Calculated properties

compound	case	theory	remark	result
bare monoclinic HfO2(-111)	ordered monolayer of the phosphonic acid C7H9O3P (R-PO(OH)2 → RPO3H* + H*, R = benzyl, H* on a surface anion)	BEEF-vdW on rev-vdW-DF2 geometries	this kind of calculation missed its lab check; at one density or more, a proton has passed between the heads, so the equation gives their average form; at one density or more, protons moved, so the layer isn't quite the equation's product	grafting density σ with the lower energy per molecule (tested at 2.29 and 4.58) 2.29 molecules/nm²
bare tetragonal SrTiO3(001), TiO2-ended	ordered monolayer of the phosphonic acid C12H27O3P (R-PO(OH)2 → RPO3H* + H*, R = dodecyl, H* on a surface anion)	rev-vdW-DF2	this kind of calculation missed its lab check; at one density or more, a proton has passed between the heads, so the equation gives their average form	molecular areal density of lowest energy per molecule (candidates 2.2, 3.3 and 4.95) 3.30 molecules/nm²
bare rutile SnO2(110)	ordered monolayer of the amine C8H19N (R-NH2 → RNH2*, R = octyl)	r2SCAN+rVV10 on rev-vdW-DF2 geometries	this kind of calculation missed its lab check; sensitive to the slab's thickness; at one density or more, not every molecule is bonded to the surface	molecular areal density of lowest energy per molecule (candidates 2.33, 3.11 and 4.66) 2.33 molecules/nm²
clean RuAl(110) surface	ordered monolayer of the carboxylic acid C13H10O2 (R-COOH → RCOO* + ½ H2, R = biphenyl-4-yl)	rev-vdW-DF2	this kind of calculation missed its lab check; r2SCAN+rVV10's magnetism here may be an artefact	grafting density σ with the lower energy per molecule (tested at 3.19 and 3.99) 3.99 molecules/nm²